{"formula": "niobium vanadium germanide (Nb4VGe3)", "sg": "I4/mcm", "case": "(100)-oriented surface, 10.0 Å thick layer", "xc": "HSE06", "DOS within ~0.2 eV of EF [states/eV per atom]": 0.574}
{"formula": "monoclinic V6C5", "sg": "C2/m", "case": "(110)-oriented surface, 4.2 Å thick layer", "xc": "r2SCAN", "DOS within ~0.2 eV of EF [states/eV per atom]": 0.736}
{"formula": "titanium hafnium tantalum selenide (TiHfTaSe6)", "sg": "Cm", "case": "nanosheet, 2-layer stack", "xc": "HSE06+D3(BJ)", "DOS within ~0.2 eV of EF [states/eV per atom]": 0.288}
{"formula": "intermetallic Mg7Zn2Al2", "sg": "C2/m", "case": "(010)-oriented surface, 8.2 Å thick layer", "xc": "PBEsol", "remark": "doubtful", "DOS within ~0.2 eV of EF [states/eV per atom]": 0.408}
{"formula": "intermetallic Li2MgIn", "sg": "Fm-3m", "case": "(110)-oriented surface, 9.4 Å thick layer", "xc": "r2SCAN", "DOS within ~0.2 eV of EF [states/eV per atom]": 0.425}
{"formula": "ScAgAs2", "case": "(101) film, about 11 Å thick (on the ordered crystal's own axes), with Cd for the outermost Ag", "xc": "vdW-DF-C09", "remark": "doubtful", "DOS within ~0.2 eV of EF [states/eV per atom]": 0.295}
{"formula": "intermetallic SrAg3Ga", "sg": "I4mm", "xc": "r2SCAN", "DOS within ~0.2 eV of EF [states/eV per atom]": 0.446}
{"formula": "intermetallic Ba3Sr2Ca", "sg": "Cmmm", "case": "(100)-oriented surface, 16.6 Å thick layer", "xc": "HSE06", "remark": "doubtful", "DOS within ~0.2 eV of EF [states/eV per atom]": 1.086}
{"formula": "Hf3ZrC2N2", "sg": "C2/m", "xc": "PBEsol", "DOS within ~0.2 eV of EF [states/eV per atom]": 0.236}
{"formula": "lutetium tin chloride (Lu2SnCl2)", "sg": "P-3m1", "case": "nanosheet, 2-layer stack", "xc": "rev-vdW-DF2", "DOS within ~0.2 eV of EF [states/eV per atom]": 0.264}
{"formula": "VRuIrGa", "sg": "F-43m", "case": "(110) surface, 4.2 Å film", "xc": "PBEsol", "DOS within ~0.2 eV of EF [states/eV per atom]": 0.633}
{"formula": "intermetallic Ca5Mg4Al", "sg": "P4/mmm", "xc": "PBEsol", "DOS within ~0.2 eV of EF [states/eV per atom]": 0.791}
{"formula": "intermetallic NiAgAl2", "sg": "P4/mmm", "case": "(110)-oriented surface, 10.2 Å thick layer", "xc": "LDA", "remark": "doubtful", "DOS within ~0.2 eV of EF [states/eV per atom]": 0.335}
{"formula": "palladium nickel sulfide (PdNi4S8)", "sg": "F-43m", "case": "(001)-oriented surface, 9.4 Å thick layer", "xc": "r2SCAN", "DOS within ~0.2 eV of EF [states/eV per atom]": 0.493}
{"formula": "intermetallic TiAuZn2", "case": "film, in (110) orientation,, ca. 9 Å thick", "xc": "PBEsol", "DOS within ~0.2 eV of EF [states/eV per atom]": 0.626}
{"formula": "Ba2Ag", "sg": "I4/mmm", "case": "(100) surface, 12.2 Å film", "xc": "HSE06", "DOS within ~0.2 eV of EF [states/eV per atom]": 0.796}
{"formula": "Au4CuGa", "sg": "Cmmm", "case": "(010) surface, 10.9 Å film", "xc": "vdW-DF3-opt2", "DOS within ~0.2 eV of EF [states/eV per atom]": 0.324}
{"formula": "intermetallic InAl5", "sg": "P4/mmm", "case": "(110)-oriented surface, 6.3 Å thick layer", "xc": "HSE03", "remark": "doubtful", "DOS within ~0.2 eV of EF [states/eV per atom]": 0.360}
{"formula": "intermetallic Ca4Mg3", "sg": "R-3", "case": "(10-10)-oriented surface, 8.6 Å thick layer", "xc": "HSE06", "DOS within ~0.2 eV of EF [states/eV per atom]": 0.710}
{"formula": "C54 titanium digermanide", "sg": "Fddd", "case": "(001)-oriented surface, 10.9 Å thick layer", "xc": "PBEsol", "DOS within ~0.2 eV of EF [states/eV per atom]": 0.730}
{"formula": "intermetallic Ag3Cu2", "sg": "R-3m", "case": "(11-20)-oriented surface, 11.1 Å thick layer", "xc": "r2SCAN", "DOS within ~0.2 eV of EF [states/eV per atom]": 0.322}
{"formula": "ordered NbW0.5Mo0.5", "sg": "Fm-3m", "xc": "r2SCAN", "DOS within ~0.2 eV of EF [states/eV per atom]": 0.577, "average Fermi velocity [10⁵ m/s]": 8.141}
{"formula": "CoCu2Al", "sg": "C2/m", "case": "(010) surface, 5.4 Å film", "xc": "r2SCAN", "DOS within ~0.2 eV of EF [states/eV per atom]": 0.452, "maximum site-projected spin moment [Bohr magnetons]": 1.834}
{"formula": "Ti2Mo2N3", "sg": "I4/mmm", "case": "(100) surface, 10.5 Å film", "xc": "HSE06", "DOS within ~0.2 eV of EF [states/eV per atom]": 0.390}